compound & symmetry & system & theory & remark & result \\
\hline
ordered Ge$_{0.4}$Si$_{0.6}$ (0 0 1) & C2/m & 5.3 Å film, hydrogen-capped & HSE06@PBE & - & CBM depth below vacuum 2.73 eV \\
Ba$_{2}$PtH$_{6}$ (1 1 0) & Cmce & 5.4 Å film & HSE06 hybrid DFT & - & calculated bandgap energy 2.94 eV \\
Nb2Si3C5 & Cm & neutral Si vacancy (site 2 of 2), 30-atom cell & GGA-PBEsol & - & DOS within ~0.4 eV of E$_{F}$ 0.304 states/eV per atom \\
KCrP$_{2}$S$_{7}$ & C2 & S$_\text{i}^{0}$ defect, 33-atom cell & GGA-PBE & - & maximum displacement of a host atom from its unrelaxed position 1.292 angstrom \\
orthorhombic BaCl2 & Pnma & (010) surface, 7.0 Å film & PBEsol+D3 & doubtful: it includes the strain energy of another functional's geometry & surface energy γ 0.48 J/m2 \\
Au$_{2}$AgPd$_{5}$In$_{2}$ & Pm & - & GGA-PBEsol & - & E$_{form}$ -0.16 eV per atom \\
InGa$_{3}$Al$_{2}$P$_{2}$As$_{4}$ & P1 & - & GGA-PBEsol & - & electron effective mass 0.08 m0 \\
CaMgZn2Sn2Se8 & C2 & - & PET-MAD-S 1.6 (machine-learned potential) & doubtful: the cell and its end members may not have kept one structure & MgZnSnSe$_{4}$–CaZnSnSe$_{4}$ mixing energy (Aem2 endmembers as reference) 18.06 meV per atom \\